Simulation summary

## adsorbate-free Au(111), C atom (in C2H6Al; bonded to 3 H and Al; one of 2 alike) of the adsorbed product of the step AlMe3 → AlMe2* + Me*, coverage 0.86 per nm²
RPBE ΔSCF on r2SCAN+rVV10 geometries results
remark: not checked against measurements; the real surface's full reconstruction is left out; the product may have lower forms
core-level C 1s binding-energy shift (relative to C bonded to 3 H and Al in gaseous AlMe3, after adding the adsorbate-free surface's work function): -1.60 eV

## bare GaSb(110), etch step HF(g) → F (on 1 Ga) + H (on 1 Sb) (HF splitting its H-F bond, starting over Ga and Sb), 1.58 nm² cell
r2SCAN+rVV10 results
remark: not checked against measurements
activation barrier (from the adsorbed state): 0.50 eV
transition-state energy (relative to the separated reactants): 0.04 eV
reverse barrier: 0.51 eV

## surface reaction SiH3Cl* → SiH3* + Cl* on silicon-terminated tetragonal MoSi2(112) precovered with 2.4 (CH3)3CN/nm², 1.65 nm² cell
RPBE//rev-vdW-DF2 results
remark: not checked against measurements
reaction energy (each species adsorbed separately): -0.18 eV

## amorphous In-Ga-Zn oxide (In:Ga:Zn = 2:1:3), O atom (bonded to 2 Ga and 2 Zn; 2.51 Å from the defect) at an O vacancy holding one H (charge -1; as H on metal; the missing O was bonded to 1 In, 1 Ga and 1 Zn; nearest metals Zn at 1.7 Å, Ga at 1.7 Å, In at 2.3 Å, In at 2.8 Å and Zn at 3.2 Å)
HSE06 on r2SCAN geometries results
remark: such values missed their lab check; a learned potential made the glass; it may ionize in a larger cell; metals trap two of the electrons, and in HSE06 such forms are almost never as stable as charge +1
quadrupole coupling C_Q of ¹⁷O: 1.39 MHz

## reaction TiCpCl2* → TiCl2* + (Cp)* on Si/Ti-terminated Ti5Si3(0001)
optB88-vdW//rev-vdW-DF2 results
remark: the same calculation in rev-vdW-DF2 missed its lab check; the program warned about an electronic state; an adsorbate's ring lies on the surface, and has nearly left its metal
activation barrier from the adsorbed reactant: 0.70 eV

## the reaction ZrHF3* → ZrF3* + H* on Al-terminated D023-ZrAl3(110)
RPBE//rev-vdW-DF2 results
activation barrier from the adsorbed reactant: 0.60 eV

## H2O adsorbed on Hf/N-terminated HfN(100)
rev-vdW-DF2 results
shortest bond from adsorbate O to surface Hf: 2.36 Å
O-H bond length within the adsorbate: 0.98 Å

## GaAs, complex of a Si substitutional on As and a Si substitutional on As (SiAs–SiAs), charge -1, spin 1/2, about C2v symmetry, nucleus: Si with 4 Ga at 2.38 to 2.44 Å, part of the defect and with the most spin, mean of 2 alike
PBEsol on HSE06 geometries results
remark: probably depends on the cell's size; the isotropic part lacks core polarization
isotropic ²⁹Si hyperfine coupling a: -12.1 MHz
axial ²⁹Si hyperfine coupling b (A∥ = a + 2b): -13.1 MHz

## SiO2(101) (α-cristobalite) with single silanols at 4.9 nm⁻², one impact of a neutral 25 eV Ar atom, incident along the normal, on a line that passes 0.60 Å from H 0.1 Å above the top and 1.31 Å from O 0.3 Å below the top, slab at 0 K, depths below the host's highest atom, negative above it
r2SCAN molecular dynamics results
remark: one trajectory, not a mean
distance from the projectile to its nearest atom (at 33.9 fs): 2.23 Å
distance from the projectile to its nearest atom (at 42.4 fs): 1.98 Å
distance from the projectile to its nearest atom (at 63.4 fs): 2.17 Å
distance from the projectile to its nearest atom (at 94.3 fs): 2.43 Å
distance from the projectile to its nearest atom (at 137.4 fs): 2.27 Å
distance from the projectile to its nearest atom (at 218 fs): 2.62 Å

## a-In-Zn-O (cation ratio In:Zn = 5:1), In atom (bonded to 5 O and 1 H; to 5 O without the defect; 2.33 Å from the defect) at interstitial H (charge -1; as H on metal; nearest metals In at 1.9 Å, In at 1.9 Å, In at 2.3 Å, In at 3.0 Å and Zn at 3.6 Å)
r²SCAN results
remark: such values missed their lab check, which had only other elements; a learned potential made the glass; usually not the lowest form at this charge
quadrupole coupling C_Q of ¹¹⁵In: -316 MHz
field-gradient asymmetry η: 0.45

## hydroxylated monoclinic ZrO2(-111) surface (4.5 bridging OH/nm²), surface Zr atom (bonded to 6 O, and to N of the adsorbate; 1.3 Å below the adsorbate-free surface's top heavy atom) beside the adsorbed product of the step O-H* + O-Zr(NMe2)3* → (O)2Zr(NMe2)2* + HNMe2 (earlier: Zr(NMe2)4 binds at O-H and loses NMe2 as HNMe2), coverage 0.75 per nm²
HSE06 ΔSCF on r2SCAN+rVV10 geometries results
remark: its lab check passed, but had no case like this; its calibration, in a metal, may not carry over; the product may have lower forms; less sure for a transition metal in a compound
core-level Zr 3d5/2 binding energy (from the vacuum level of the adsorbate-free surface, calibrated to one measured line): 186.00 eV

## zinc-blende AlAs (F-43m), S on As's site, in its lowest form at each charge
HSE results
remark: not checked against measurements
isotropic principal value of the elastic dipole (positive if it expands the crystal) (charge +1, Fermi level at the valence band top): -2.7 eV

## TiN (Fm-3m), adsorbed atomic C on the (100) surface, unreconstructed, with the step along [010], on the vicinal (501) surface with terraces 10.5 Å wide, one C per 8.4 Å of step, with C at the step, bonded to 1 N of the step's edge and 1 Ti of the step's edge
r2SCAN+rVV10 on rescaled PBEsol geometries results
remark: not checked against measurements; a single point with large forces left, so relaxing it would change the energy; the surface rearranges with the guest at the step, so a lower structure may exist
energy relative to its best terrace site: -1.10 eV

## reaction Ni(CH2CHCH2)(Cp)* → Ni(CH2CHCH2)* + (Cp)* on Ni/Si-terminated NiSi(111) precovered with 7.8 Ni per nm², 1.16 nm² cell
rev-vdW-DF2 results
remark: this method missed its lab check on clean surfaces' barriers; only an estimate, as no saddle converged
energy of the transition state relative to the gas-phase reactant: -3.60 eV

## gaseous Nb(OMe)3, name: trimethoxoniobium
G0W0@ωB97X-D3(BJ)//ωB97X-D3(BJ) results
remark: not checked against measurements
binding energy of occupied level 7 (counted from the highest, with levels of like energy grouped): 22.1 eV
binding energy of occupied level 8 (counted from the highest, with levels of like energy grouped): 30.2 eV

## a shorted capacitor of polar (Pca21) Hf0.5Zr0.5O2 (001) between O-ended IrO2(100) electrodes, 8 cation planes thick, ordered alloy, rutile IrO2 strained to fit the film, abrupt single-domain model, polarization counted from cubic fluorite, with 1/2 O added and 1/2 H added for each outermost cation at its top interface, polarized away from the top interface
LDA on r2SCAN+rVV10 geometries results
remark: not checked against measurements
out-of-plane electric field in the film (negative if it opposes the polarization): -11.4 MV/cm